Relaxed structures from a DFT study of Zn on Ga's site at the As core of the perfect 60° dislocation in GaAs (F-43m)

They can include metastable forms and reference structures, such as a clean host or a free molecule. Learned potentials proposed many of the starting structures, and made any amorphous part.

The defect in the dipole's cell (As288Ga287Zn, charge -1), relaxed in r2SCAN:
576
Lattice="18.9511 -19.7375 -0.8986 22.6495 19.7375 0.508 0 0 16.0337" pbc="T T T"
As 24.822 -0.43 -0.228
As 23.015 -3.706 0.013
Ga 18.332 -2.88 -0.002
Ga 25.319 -2.867 0.015
Ga 23.181 -6.17 0.142
As 16.098 -3.755 0.084
As 20.655 -16.864 0.21
Ga 23.044 -16.035 0.196
As 23.197 -13.563 0.236
As 25.608 -10.269 0.234
Ga 20.932 -9.454 0.223
As 20.876 -6.992 0.164
As 27.958 -6.916 0.207
Ga 16.268 -6.193 0.223
As 30.335 -3.431 0.19
Ga 16.131 -16.037 0.269
As 16.281 -13.582 0.328
Ga 25.559 -12.761 0.253
Ga 18.588 -12.743 0.266
As 18.628 -10.287 0.267
Ga 27.955 -9.437 0.271
Ga 30.299 -5.988 0.273
Ga 14.072 -9.478 0.387
As 14.013 -7.057 0.39
Ga 11.642 -3.022 0.424
As 11.136 -0.653 0.406
As 11.788 -10.288 0.512
Ga 32.874 -2.736 0.496
Ga 9.476 -6.364 0.623
As 7.163 -7.048 0.726
As 9.466 -3.986 0.744
As 40.421 -0.438 0.668
As 33.501 -0.315 0.739
Ga 35.914 0.447 0.695
As 36.465 2.869 0.839
Ga 5.175 -2.854 0.87
Ga 8.152 0.3 1.045
Ga 1.195 0.439 1.049
Ga 32.14 3.973 1.009
Ga 34.448 7.045 0.962
As 5.709 -0.441 1.064
As 8.823 2.734 1.137
As 29.903 3.114 1.145
As 32.134 6.361 1.062
As 11.314 5.999 1.247
Ga 27.562 7.079 1.242
Ga 29.815 10.285 1.166
Ga 11.344 3.439 1.258
Ga 13.646 6.92 1.324
As 13.656 9.445 1.274
As 27.523 9.498 1.259
Ga 15.999 10.271 1.348
Ga 25.333 13.592 1.341
Ga 25.443 3.746 1.413
As 18.402 6.152 1.406
As 25.313 6.19 1.354
Ga 20.707 6.983 1.403
As 20.668 9.444 1.377
Ga 22.973 10.283 1.352
As 23.028 12.738 1.382
As 16.061 12.761 1.355
Ga 18.422 13.557 1.398
As 25.504 16.04 1.42
As 14.447 -0.548 1.535
As 16.247 2.832 1.458
As 23.209 2.862 1.504
Ga 18.547 3.685 1.49
As 18.618 16.021 1.46
Ga 20.994 16.863 1.468
As 21.362 -0.439 1.749
Ga 16.67 0.382 1.669
Ga 23.617 0.423 1.732
As 28.273 -0.354 1.774
As 19.519 -3.717 2.025
Ga 21.793 -2.88 1.987
As 26.603 -3.653 2.064
Ga 14.932 -2.928 2.073
Ga 28.947 -2.767 2.122
Ga 30.268 0.908 2.067
Ga 19.548 -16.026 2.222
Ga 22.048 -12.738 2.24
As 22.097 -10.27 2.23
Ga 24.426 -9.451 2.227
As 17.423 -7.015 2.228
As 24.389 -6.974 2.163
Ga 19.7 -6.171 2.16
Ga 26.716 -6.134 2.187
As 17.207 -16.884 2.26
As 19.716 -13.566 2.263
Ga 15.187 -12.729 2.346
As 29.118 -10.317 2.294
Ga 17.488 -9.46 2.276
As 31.474 -6.885 2.308
As 15.203 -10.295 2.376
Ga 12.873 -6.266 2.415
As 12.753 -3.856 2.404
Ga 10.643 -9.519 2.54
Ga 33.851 -6.121 2.454
As 34.011 -3.635 2.507
As 10.616 -7.123 2.598
Ga 36.449 -2.862 2.571
As 36.966 -0.431 2.689
Ga 39.351 0.421 2.68
Ga 6.078 -6.201 2.755
Ga 8.468 -3.091 2.792
Ga 32.57 0.733 2.787
As 6.161 -3.772 2.854
Ga 35.467 3.79 2.863
As 35.544 6.212 2.944
As 2.271 -0.416 3.046
As 33.174 3.088 2.982
As 9.057 -0.725 3.098
Ga 4.657 0.431 3.067
As 5.213 2.861 3.106
Ga 7.664 3.615 3.133
Ga 30.998 7.119 3.09
As 30.967 9.519 3.147
Ga 28.761 3.908 3.167
As 7.763 6.111 3.162
As 28.719 6.314 3.228
Ga 10.141 6.887 3.231
As 12.664 2.7 3.302
As 24.113 9.458 3.349
Ga 12.486 10.319 3.258
Ga 26.395 10.31 3.28
As 26.428 12.744 3.329
Ga 13.143 0.225 3.416
As 26.597 2.917 3.423
Ga 14.981 3.63 3.42
As 14.875 6.12 3.353
As 21.881 6.162 3.412
Ga 17.201 6.965 3.397
Ga 24.16 7.01 3.362
As 17.177 9.444 3.361
Ga 19.506 10.264 3.381
As 19.57 12.73 3.399
Ga 21.901 13.565 3.396
Ga 24.435 16.889 3.44
As 19.763 2.859 3.519
Ga 22.035 3.705 3.492
As 22.096 16.022 3.462
As 17.901 -0.447 3.72
Ga 20.157 0.411 3.713
Ga 27.042 0.501 3.725
As 24.822 -0.43 3.78
As 23.015 -3.705 4.021
Ga 18.336 -2.881 4.008
Ga 25.319 -2.867 4.024
As 16.102 -3.756 4.095
As 20.653 -16.862 4.22
Ga 23.038 -16.031 4.217
As 23.196 -13.561 4.246
As 25.609 -10.274 4.24
Ga 20.932 -9.454 4.232
As 20.876 -6.993 4.172
As 27.957 -6.918 4.215
Ga 16.27 -6.195 4.233
Ga 23.181 -6.169 4.151
As 30.335 -3.432 4.198
Ga 16.13 -16.036 4.278
As 16.281 -13.582 4.336
Ga 25.56 -12.769 4.262
Ga 18.587 -12.743 4.275
As 18.627 -10.287 4.276
Ga 27.954 -9.44 4.279
Ga 30.298 -5.99 4.281
Ga 14.073 -9.48 4.396
As 14.015 -7.06 4.401
Ga 11.646 -3.022 4.429
As 11.144 -0.647 4.403
As 11.789 -10.29 4.521
Ga 32.873 -2.736 4.504
Ga 9.478 -6.369 4.63
As 7.163 -7.048 4.735
As 40.426 -0.437 4.674
As 33.499 -0.315 4.748
Ga 35.911 0.447 4.704
As 9.471 -3.989 4.754
As 36.465 2.869 4.848
Ga 5.175 -2.857 4.886
Ga 32.14 3.972 5.018
Ga 34.449 7.044 4.97
As 5.707 -0.44 5.081
Ga 8.137 0.324 5.076
Ga 1.202 0.439 5.057
As 8.824 2.741 5.149
As 32.134 6.36 5.07
As 29.903 3.113 5.153
Ga 29.816 10.284 5.174
Ga 11.356 3.441 5.271
As 11.315 5.999 5.258
Ga 13.648 6.92 5.334
Ga 27.562 7.079 5.25
As 13.656 9.445 5.283
As 27.523 9.498 5.268
Ga 25.443 3.746 5.421
As 18.403 6.152 5.415
As 25.314 6.19 5.362
Ga 20.708 6.983 5.412
As 20.668 9.445 5.385
Ga 15.999 10.271 5.357
Ga 22.973 10.283 5.361
As 23.028 12.739 5.39
As 16.062 12.761 5.363
Ga 18.422 13.557 5.406
Ga 25.333 13.591 5.35
As 25.504 16.041 5.43
As 14.449 -0.548 5.547
As 16.25 2.833 5.469
As 23.209 2.862 5.512
Ga 18.55 3.685 5.498
As 18.619 16.021 5.468
Ga 20.996 16.864 5.476
Ga 16.674 0.383 5.676
Ga 23.618 0.424 5.741
As 21.364 -0.439 5.759
As 28.273 -0.354 5.782
As 19.521 -3.717 6.034
Ga 21.794 -2.88 5.996
As 26.603 -3.653 6.072
Ga 14.933 -2.93 6.082
Ga 28.947 -2.768 6.13
Ga 30.268 0.908 6.077
Ga 19.548 -16.026 6.234
As 22.097 -10.27 6.238
Ga 24.426 -9.451 6.233
As 17.424 -7.015 6.237
As 24.389 -6.974 6.17
Ga 19.701 -6.172 6.169
Ga 26.716 -6.134 6.195
As 17.207 -16.884 6.269
As 19.716 -13.566 6.272
Ga 22.048 -12.738 6.252
As 29.118 -10.317 6.302
Ga 17.488 -9.461 6.286
As 31.474 -6.885 6.316
Ga 15.187 -12.73 6.356
As 15.204 -10.296 6.385
Ga 12.873 -6.263 6.423
As 12.75 -3.852 6.415
Ga 10.643 -9.521 6.548
Ga 33.852 -6.121 6.463
As 34.012 -3.635 6.514
As 10.617 -7.125 6.606
Ga 36.45 -2.861 6.579
As 36.967 -0.431 6.696
Ga 39.353 0.42 6.686
Ga 6.077 -6.203 6.765
Ga 8.465 -3.095 6.802
Ga 32.569 0.734 6.797
As 6.159 -3.774 6.867
Ga 35.467 3.79 6.872
As 33.174 3.088 6.99
As 35.544 6.212 6.954
As 9.05 -0.729 7.099
As 2.271 -0.416 7.056
Ga 4.658 0.43 7.093
As 5.214 2.86 7.119
Ga 30.998 7.119 7.098
Ga 7.666 3.612 7.157
Ga 28.761 3.908 7.175
As 7.763 6.11 7.173
As 28.719 6.314 7.237
Ga 10.141 6.887 7.243
As 30.967 9.518 7.156
As 12.666 2.701 7.315
Ga 12.486 10.319 7.267
Ga 26.395 10.31 7.288
As 26.427 12.743 7.338
Ga 13.144 0.225 7.426
As 26.597 2.917 7.431
Ga 14.982 3.632 7.43
As 14.876 6.121 7.362
As 21.881 6.162 7.421
Ga 17.202 6.965 7.406
Ga 24.16 7.01 7.37
As 17.177 9.444 7.37
As 24.113 9.458 7.357
Ga 19.506 10.264 7.389
As 19.57 12.73 7.407
Ga 21.9 13.565 7.404
As 19.763 2.859 7.529
Ga 22.036 3.705 7.501
As 22.096 16.022 7.47
Ga 24.435 16.889 7.451
As 17.9 -0.446 7.729
Ga 20.157 0.412 7.721
Ga 27.042 0.501 7.734
As 24.822 -0.43 7.789
As 23.015 -3.706 8.03
Ga 18.335 -2.88 8.016
Ga 25.32 -2.867 8.032
As 16.1 -3.755 8.105
As 20.656 -16.864 8.229
Ga 23.045 -16.035 8.236
As 25.609 -10.269 8.246
Ga 20.932 -9.454 8.241
As 20.876 -6.992 8.181
As 27.958 -6.916 8.223
Ga 16.269 -6.194 8.241
Ga 23.181 -6.17 8.159
As 30.335 -3.431 8.206
Ga 16.13 -16.037 8.287
As 16.281 -13.582 8.345
As 23.198 -13.562 8.255
Ga 25.56 -12.762 8.27
Ga 18.588 -12.743 8.285
As 18.628 -10.287 8.285
Ga 27.955 -9.437 8.287
Ga 30.299 -5.988 8.289
Ga 14.073 -9.479 8.404
As 14.014 -7.059 8.409
Ga 11.639 -3.017 8.44
As 11.139 -0.641 8.404
As 11.788 -10.287 8.531
Ga 32.875 -2.736 8.512
Ga 9.477 -6.37 8.637
As 7.162 -7.049 8.745
As 40.424 -0.438 8.681
Ga 35.914 0.447 8.712
As 9.468 -3.993 8.763
As 33.501 -0.315 8.756
Ga 5.175 -2.854 8.902
As 36.465 2.869 8.856
Ga 32.14 3.973 9.026
Ga 34.448 7.046 8.98
As 5.714 -0.443 9.096
Ga 8.163 0.298 9.109
Ga 1.199 0.438 9.067
As 32.134 6.361 9.079
As 8.828 2.732 9.165
As 29.903 3.115 9.162
Ga 29.815 10.284 9.183
Ga 11.35 3.44 9.284
As 11.315 6.001 9.268
Ga 13.647 6.921 9.343
Ga 27.562 7.079 9.259
As 13.656 9.446 9.292
As 27.523 9.497 9.276
Ga 25.443 3.746 9.43
As 18.403 6.153 9.424
As 25.313 6.19 9.371
Ga 20.708 6.983 9.42
As 20.668 9.445 9.394
Ga 15.999 10.272 9.366
Ga 22.972 10.283 9.369
As 23.027 12.738 9.399
As 16.062 12.761 9.371
Ga 18.422 13.558 9.415
Ga 25.332 13.591 9.36
As 25.504 16.04 9.439
As 16.248 2.834 9.479
As 23.209 2.862 9.521
Ga 18.548 3.686 9.507
As 18.619 16.022 9.476
Ga 20.995 16.864 9.484
As 14.447 -0.544 9.557
Ga 16.671 0.385 9.684
Ga 23.617 0.423 9.75
As 21.363 -0.439 9.768
As 28.273 -0.354 9.791
As 19.519 -3.717 10.043
Ga 21.793 -2.88 10.004
As 26.603 -3.653 10.081
Ga 14.927 -2.927 10.089
Ga 28.948 -2.767 10.139
Ga 30.268 0.908 10.082
Ga 19.549 -16.027 10.242
As 22.098 -10.27 10.247
Ga 24.427 -9.451 10.243
As 17.423 -7.014 10.246
As 24.39 -6.974 10.179
Ga 19.7 -6.171 10.177
Ga 26.716 -6.134 10.203
As 17.207 -16.885 10.277
As 19.718 -13.567 10.281
Ga 22.05 -12.738 10.26
As 29.12 -10.311 10.31
Ga 17.488 -9.46 10.294
As 31.475 -6.882 10.324
Ga 15.187 -12.729 10.364
As 15.203 -10.295 10.394
Ga 12.871 -6.261 10.43
As 12.747 -3.851 10.422
Ga 33.853 -6.119 10.471
As 34.013 -3.634 10.523
Ga 10.641 -9.515 10.558
As 10.613 -7.119 10.619
Ga 36.45 -2.861 10.587
As 36.969 -0.431 10.704
Ga 39.354 0.42 10.695
Ga 6.074 -6.2 10.774
Ga 8.463 -3.08 10.806
Ga 32.57 0.734 10.804
As 6.159 -3.777 10.881
Ga 35.467 3.79 10.88
As 33.174 3.088 10.999
As 35.544 6.212 10.962
As 2.269 -0.418 11.06
Ga 4.661 0.418 11.115
As 5.23 2.853 11.129
Ga 30.998 7.12 11.107
As 8.987 -0.733 11.15
Ga 7.69 3.625 11.181
Ga 28.761 3.908 11.184
As 7.765 6.122 11.175
As 28.719 6.315 11.245
As 30.966 9.52 11.165
As 12.657 2.704 11.329
Ga 10.142 6.895 11.252
Ga 12.487 10.323 11.275
Ga 26.393 10.309 11.297
As 26.425 12.742 11.347
Ga 13.118 0.222 11.428
As 26.597 2.917 11.44
Ga 14.973 3.631 11.438
As 14.875 6.122 11.371
As 21.88 6.161 11.43
Ga 17.2 6.965 11.414
Ga 24.159 7.009 11.379
As 17.178 9.445 11.379
As 24.112 9.457 11.366
Ga 19.506 10.264 11.398
As 19.57 12.73 11.416
Ga 21.9 13.565 11.413
As 19.762 2.858 11.537
Ga 22.034 3.705 11.51
As 22.095 16.022 11.478
Ga 24.433 16.89 11.46
As 17.897 -0.446 11.738
Ga 20.154 0.411 11.73
Ga 27.042 0.502 11.742
As 24.822 -0.43 11.798
As 23.015 -3.706 12.039
Ga 18.332 -2.88 12.024
Ga 25.32 -2.867 12.041
As 16.097 -3.754 12.112
As 20.658 -16.865 12.236
Ga 23.048 -16.036 12.232
Ga 20.932 -9.454 12.249
As 20.876 -6.992 12.189
As 27.958 -6.915 12.232
Ga 16.267 -6.193 12.249
Ga 23.181 -6.17 12.168
As 30.336 -3.43 12.215
Ga 16.13 -16.037 12.295
As 23.199 -13.563 12.262
Ga 25.563 -12.765 12.278
Ga 18.588 -12.743 12.292
As 18.628 -10.287 12.293
As 25.61 -10.271 12.257
Ga 27.955 -9.436 12.296
Ga 30.299 -5.988 12.298
As 16.282 -13.582 12.353
Ga 14.072 -9.477 12.413
As 14.012 -7.057 12.417
Ga 11.63 -3.005 12.441
As 11.108 -0.64 12.397
As 11.788 -10.287 12.538
Ga 32.875 -2.735 12.521
Ga 9.473 -6.354 12.651
As 40.426 -0.438 12.69
Ga 35.914 0.447 12.72
As 7.162 -7.047 12.753
As 9.459 -3.977 12.779
As 33.501 -0.315 12.764
Ga 5.16 -2.839 12.906
As 36.465 2.869 12.864
Ga 32.14 3.973 13.035
Ga 34.448 7.046 12.988
As 5.724 -0.459 13.099
Ga 1.203 0.436 13.073
Zn 8.099 0.379 13.095
As 32.134 6.361 13.087
As 8.848 2.744 13.171
As 29.903 3.114 13.17
Ga 29.815 10.287 13.192
Ga 11.319 3.459 13.283
As 11.322 6.014 13.274
Ga 27.562 7.079 13.267
As 13.659 9.452 13.3
As 27.523 9.498 13.285
Ga 25.443 3.746 13.438
As 18.401 6.152 13.432
As 25.313 6.19 13.379
Ga 13.648 6.929 13.35
Ga 20.706 6.982 13.429
As 20.667 9.444 13.402
Ga 16.001 10.275 13.374
Ga 22.971 10.282 13.378
As 23.025 12.736 13.408
As 16.063 12.764 13.38
Ga 18.423 13.559 13.423
Ga 25.33 13.59 13.368
As 25.499 16.035 13.448
As 16.245 2.833 13.485
As 23.208 2.862 13.529
Ga 18.545 3.685 13.516
As 18.619 16.022 13.485
Ga 20.996 16.864 13.493
As 14.437 -0.545 13.561
Ga 16.662 0.383 13.691
As 21.362 -0.439 13.775
As 28.273 -0.354 13.799
Ga 23.617 0.423 13.758
Ga 21.792 -2.88 14.012
As 19.519 -3.717 14.051
As 26.603 -3.653 14.089
Ga 14.924 -2.925 14.097
Ga 28.947 -2.767 14.147
Ga 30.268 0.908 14.095
Ga 19.549 -16.028 14.247
As 24.39 -6.974 14.188
Ga 19.699 -6.171 14.185
Ga 26.716 -6.134 14.212
As 17.207 -16.885 14.285
As 19.718 -13.567 14.288
Ga 22.05 -12.738 14.266
As 22.097 -10.27 14.255
As 29.12 -10.312 14.32
Ga 17.488 -9.46 14.302
Ga 24.427 -9.451 14.251
As 17.422 -7.014 14.253
As 31.475 -6.882 14.333
Ga 15.187 -12.729 14.372
As 15.203 -10.295 14.401
Ga 12.869 -6.257 14.439
As 12.742 -3.848 14.424
Ga 33.852 -6.119 14.48
As 34.013 -3.634 14.532
Ga 10.641 -9.516 14.565
As 10.613 -7.12 14.624
Ga 36.45 -2.861 14.596
As 36.969 -0.431 14.713
Ga 39.354 0.42 14.703
Ga 6.081 -6.191 14.781
Ga 8.471 -3.035 14.83
Ga 32.571 0.733 14.813
As 6.171 -3.765 14.877
Ga 35.467 3.791 14.889
As 33.174 3.088 15.007
As 35.544 6.212 14.97
As 9.09 -0.681 15.089
As 2.262 -0.418 15.077
Ga 4.652 0.417 15.076
As 5.228 2.852 15.128
Ga 7.687 3.628 15.144
Ga 30.998 7.12 15.115
Ga 28.76 3.908 15.192
As 7.763 6.123 15.193
As 30.966 9.519 15.173
As 12.654 2.705 15.32
As 28.719 6.314 15.254
Ga 10.141 6.894 15.256
Ga 12.487 10.323 15.283
Ga 26.396 10.313 15.305
Ga 13.122 0.226 15.439
As 26.597 2.917 15.448
Ga 14.971 3.629 15.445
As 14.875 6.121 15.377
As 21.881 6.162 15.438
Ga 17.2 6.965 15.422
Ga 24.159 7.011 15.387
As 17.177 9.444 15.387
As 24.114 9.459 15.374
Ga 19.505 10.264 15.406
As 19.569 12.729 15.425
As 26.431 12.747 15.354
Ga 21.899 13.565 15.421
As 19.762 2.858 15.545
Ga 22.034 3.705 15.518
As 22.093 16.021 15.488
Ga 24.43 16.89 15.466
As 17.896 -0.446 15.744
Ga 20.153 0.411 15.737
Ga 27.041 0.501 15.751
